| Crystal | Space group | Method | Remark | Result |
|---|---|---|---|---|
| NiCoV2 | P4/mmm, No. 123 | r2SCAN | - | avg. Bader charge (V) 0.81 e; avg. Bader charge (Co) -0.73 e; avg. Bader charge (Ni) -0.90 e |
| NiZr3Sc3Te2 | P-62m, No. 189 | r2SCAN | - | density of states at the Fermi energy 0.71 per eV per atom |
| Cu4Y3Si4 | Immm, No. 71 | r2SCAN | metallic, and in good metals electrons carry most of the heat | electronic thermal conductivity from the Wiedemann–Franz law at room temperature 37 W/(m·K); B/G ratio 1.39; longitudinal wave velocity 6.25 km/s; transverse elastic wave velocity vt 3.79 km/s; average speed of sound 4.19 km/s; Debye temperature 487 K; minimum phonon thermal conductivity 1.2 W/(m·K) |
| GaK2RbSb2 | Ibam, No. 72 | r²SCAN+rVV10 | - | mean Bader basin volume V_Bader of Rb 33.6 Å³; mean Bader basin volume V_Bader of K 26.1 Å³; mean Bader basin volume V_Bader of Ga 20.3 Å³; mean Bader basin volume V_Bader of Sb 59.9 Å³ |
| Co2HfIn | Fm-3m | r2SCAN | - | lightness in the CIE L*a*b* color space 73; CIELAB a* 1; b* (CIELAB color) -4; CIELAB chroma 4 |
| Hf2B3 | Cmcm, No. 63 | r2SCAN | - | unscreened free-electron (Drude) plasma energy 4.28 eV; lowest principal unscreened plasma frequency 3.78 eV; lowest plasmon energy 22.18 eV; solar absorptance αs (opaque) 49 %; luminous transmittance T_lum for a 10 nm thin film 27 %; width of the hyperbolic region 0.00 eV |
| SnGaCu2Ba | P4/nmm, No. 129 | r2SCAN | - | mean Bader basin volume V_Bader of Ba 25.7 Å³; mean Bader basin volume V_Bader of Cu 18.5 Å³; mean Bader basin volume V_Bader of Ga 20.9 Å³; mean Bader basin volume V_Bader of Sn 26.3 Å³ |
| gadolinium pyrogermanate | C2/m, No. 12 | r2SCAN | - | energy offset ΔE to the next same-spin valence band 0.13 eV |
| Ga4RuCa | Pmma, No. 51 | r2SCAN | - | Im ε_inter at ħω = 3 eV 16; Im ε_inter at ħω = 5 eV 10 |
| CsSeS | P-1, No. 2 | r²SCAN+rVV10 | - | cesium electric field gradient (Vzz) 6.23 ×10²¹ V/m²; asymmetry parameter of the electric field gradient at Cs 0.76; absolute value of the nuclear quadrupole coupling constant of cesium 0.517 MHz; highest nuclear quadrupole resonance frequency of cesium 0.104 MHz; selenium electric field gradient (Vzz) -61.7 ×10²¹ V/m²; asymmetry parameter of the electric field gradient at Se 0.38 |
| Rb3(B12H12)Br | R-3m | r2SCAN | - | K0 17 GPa |
| C14H26Cl4Hg2N2O4P2S2 | P-1, No. 2 | r²SCAN+rVV10 | - | energy separation between the two highest valence bands 0.89 eV |
| PbEuO2H2Br2 | Cm, No. 8 | r2SCAN | - | mean Bader basin volume V_Bader of Pb 23.9 Å³; mean Bader basin volume V_Bader of Eu 19.7 Å³; mean Bader basin volume V_Bader of O 15.7 Å³; mean Bader basin volume V_Bader of H 3.0 Å³; mean Bader basin volume V_Bader of Br 36.3 Å³ |
| Sn3AuSr2 | Fmmm, No. 69 | r2SCAN | - | density of states at the Fermi energy 0.24 per eV per atom |
| MgIrB | P6222 | r2SCAN | - | modulus of elasticity in shear 79.8 GPa; Young's modulus of elasticity 210 GPa; Poisson's ratio ν 0.32; mass density 9.97 g cm⁻³; hydrostatic bulk modulus 192 GPa; universal anisotropic index 0.68 |
| C6H7BrClN | P-1, No. 2 | r²SCAN+rVV10 | - | calculated Eg^dir 4.11 eV |
| AuCa2P | P21/m, No. 11 | r2SCAN | - | m* of holes at 4° from the normal to (100) 0.35 m_0; hole effective mass at 4° from the c axis 0.81 m_0; mh* along b 1.5 m_0 |
| AlZnHfSc | P4mm, No. 99 | r2SCAN | - | density of states at the Fermi energy including spin-orbit interaction 0.35 per eV per atom; cohesive energy with SOC 4.14 eV atom⁻¹ |
| Nb3MoCo2 | Fmm2 | r2SCAN | - | width of the hyperbolic region 0.00 eV; mean interband ε″ (800–2500 nm) 62 |
| K4P3 | Cmcm | r²SCAN+rVV10 | - | reflectance at a wavelength of 450 nm 24 %; reflectance at a wavelength of 550 nm 16 %; reflectance at a wavelength of 633 nm 21 %; reflectance at a wavelength of 650 nm 22 % |
| PtMnTi2C | P4/mmm, No. 123 | r2SCAN | - | unscreened free-electron (Drude) plasma energy 3.37 eV; lowest principal unscreened plasma frequency 1.67 eV; lowest plasmon energy 11.14 eV; solar absorptance αs (opaque) 47 %; luminous transmittance T_lum for a 10 nm thin film 24 %; width of the hyperbolic region 0.03 eV |
| Nb2Ba4TeO12 | R3m, No. 160 | r2SCAN | - | Ba 5p orbital occupancy per atom 5.9; Ba 5p-band center vs. VBM (occupied states) -10.24 eV; Nb 4d orbital occupancy per atom 2.7; Nb 4d-band center vs. VBM (occupied states) -3.34 eV; Te 5s orbital occupancy per atom 0.7; Te 5s-band center vs. VBM (occupied states) -8.89 eV |
| Hf2N | Pnnm | r2SCAN | - | Im ε_inter at ħω = 3 eV 11; Im ε_inter at ħω = 5 eV 7.5 |
| C20H12CuN2O4 | C2/c, No. 15 | r²SCAN+rVV10 shifted to the HSE06 gap | - | nb(589 nm) 1.73; n (λ = 589 nm, E at 8° to a) 1.73; RI at 589 nm (close to the ab-plane normal) 2.02 |